DFT results

rev-vdW-DF2 run on SnS (space group No. 36), -4.5% (001) biaxial strain finished: strain energy per atom = 19.84 meV per atom, average in-plane stress (σxx + σyy)/2 (tensile > 0) = -2.912 GPa
MS-PBEl run on TaWRu4Ir2 (space group No. 12) finished: E_f = -0.30 eV/atom
HSE06+BSE run on hexagonal Y2O3 (space group No. 164), +2.4% (0001) biaxial strain finished: Eb^exc of the direct-exciton ground state = 0.500 eV, E_opt (first bright exciton) = 5.473 eV, real part of the complex refractive index at 589 nm with excitonic effects = 2.176; vs observed: unstrained Y2O3 (bixbyite, Ia-3): refractive index 1.91 (at 589 nm)
PBEsol+SOC run on LaYAgZn (space group No. 216) finished: bulk elastic modulus = 62 GPa
rVV10 run on HfZrS4 (space group No. 10) finished: theoretical electronic band gap = 0.82 eV
HSE06 hybrid DFT run on Rb2LiBi (space group No. 63), -2% (001) biaxial strain finished: distance from Bi to its farthest first-shell neighbor = 2.735 Å, (001) out-of-plane strain = 1.596 %
HSE06 hybrid DFT run on triclinic CaGe2O5 (remark: without LO-TO splitting) finished: highest Γ-point phonon frequency = 887 cm-1
DFT (PBEsol) run on NbV2 (space group No. 227) finished: electron-phonon resistivity at 300 K = 97.3 μΩ·cm
HSE03 run on BaIrSiO6 (space group No. 149), +1% axial strain in the [11-20] direction finished: largest on-site spin moment = 1.351 μ_B, strain energy per atom = 0.735 meV per atom, uniaxial stress (tension positive) = 1.724 GPa
r2SCAN meta-GGA run on WNbMo3 (space group No. 160) finished: electron-phonon resistivity at 300 K = 5.2 μΩ·cm
r²SCAN+D4 run on BaSr3S4 (space group Cmmm) finished: ⟨ε∞⟩ = 4.316, isotropically averaged refractive index n(λ → ∞) = 2.077
TASK run on AgGeP (space group No. 160), at the lattice parameters of NaGeP finished: density of electronic states g(E) within roughly 0.2 eV on either side of the Fermi level = 0.119 states/eV per atom
rVV10 run on ZrTiTe4 (space group No. 10), shear strain of +3.6% between the [010] and [100] directions (remark: without LO-TO splitting) finished: highest Γ-point phonon frequency = 230 cm-1
r2SCAN meta-GGA run on Cd3Zn2Se4Te (space group Imm2) finished: CBM effective mass = 0.10 m0
DFT (PBEsol) run on SrNi2In3 (space group No. 191) finished: volume = 20.6 Å^3/atom
DFT (PBEsol) run on HfAg2 (space group No. 191) finished: Debye temperature ΘD from the average sound velocity = 256.3 K
SOGGA run on In3AlAs4 (space group No. 160) (remark: without LO-TO splitting) finished: highest Γ-point phonon frequency = 352 cm-1
PET-OMat-S (machine-learned potential) run on GdCu4In (space group No. 216) finished: volume = 16.0 Å^3/atom
HSE06 hybrid DFT run on Al2B3P4Sb (space group No. 160) finished: volume = 16.3 Å^3/atom
r2SCAN meta-GGA run on Ga4Al3PAs6 (space group No. 160), -1.5% axial strain in the [0001] direction (remark: without LO-TO splitting) finished: highest Γ-point phonon frequency = 414 cm-1
DD-RSH-CAM+SOC run on Na2SiTeO6 (space group No. 146) finished: theoretical electronic band gap = 7.66 eV
SevenNet-l3i5+D3(BJ) (machine-learned potential) run on LiNbF6 (space group Fm-3m) finished: VRH shear modulus G = 21.48 GPa, Hill Young's modulus EH = 52.83 GPa, C11 = 76.45 GPa, C12 = 10.65 GPa, C44 = 16.04 GPa, VRH Poisson's ratio = 0.230
r2SCAN meta-GGA run on ullmannite-type IrBiSe, at the lattice parameters of IrBiS finished: mean nearest-neighbour distance = 2.541 Å, mean Se-site bond distance (CN = 4) = 2.540 Å
HSE06 hybrid DFT run on BaSrMg4 (space group No. 44) finished: density of electronic states g(E) within roughly 0.2 eV on either side of the Fermi level = 0.699 states/eV per atom